Calculated properties

According to DFT-r2SCAN, V_Au× in B2 ZnAu (32-atom cell, Au-rich growth conditions) has a formation energy of 0.48 eV.
At the PET-OMAD-S (machine-learned potential) level, a neutral Nb-on-Ti antisite (next to 8 Si and 4 Ti) in NbTi3Si4 in Pmmm (32-atom cell, from the pure elements) shows a formation energy of 0.39 eV.
According to DFT-r2SCAN, V_Ga× in spinel cadmium gallate (28-atom cell, chemical potentials of the pure elements) has a formation energy of 9.52 eV.
At the PBE+D3(BJ) level, V_Al× in ordered In₀.₅Al₀.₅O in P6₃/mmc (32-atom cell, chemical potentials of the pure elements) (remark: doubtful: it includes the strain energy of another functional's geometry) shows a formation energy of 10.79 eV.